[r2SCAN+rVV10] GeBrF5 (C2/c): density = 3.67 g/cm³, energy above competing phases = 61 meV/atom, cohesive energy = 3.38 eV/atom
[a calculation of effective masses (r2SCAN on HSE06's structure, without spin-orbit coupling)] ZnGa2GeO6 (R3): hole mass in the lightest direction = 2.78 mₑ, hole mass in the heaviest direction = 3.72 mₑ, holes' distance to the next band at their edge = 0.14 eV, electrons' least distance to the next band, among the states near their edge = 3.74 eV, holes' least distance to the next band, among the states near their edge = 0.00 eV
[r²SCAN] La-Ni-In compound LaNiIn4 (Cmcm): density = 7.91 g/cm³, energy above competing phases = -26 meV/atom, cohesive energy = 3.52 eV/atom, states at Fermi level = 0.37 per eV per atom
[r²SCAN] Li-Mg-In-Sn compound Li4MgInSn4 (P4/mmm): density = 5.03 g/cm³, energy above competing phases = 51 meV/atom, cohesive energy = 2.62 eV/atom, states at Fermi level = 0.33 per eV per atom
[r²SCAN] Ba-Sn-Bi compound BaSn2Bi (P4/mmm): width of the hyperbolic range of photon energy = 0.00 eV, chroma C* = 4, lightness L* = 90, redness a* = -1, yellowness b* = 4, least plasma energy over polarisations = 5.90 eV
[r2SCAN+rVV10] KCaAs (P4/nmm): formation energy = -1.04 eV/atom
[r²SCAN] strontium zinc arsenide (SrZn2As2) (I4/mmm), no spin: formation energy = -0.74 eV/atom
[r²SCAN] Sr2NdTaO6 (P21/c): static dielectric constant = 30.1; vs experimental value: Sr(Nd0.5Ta0.5)O3 (alloy, P21/c): static permittivity 27.1 (ceramic, at 8.3 GHz)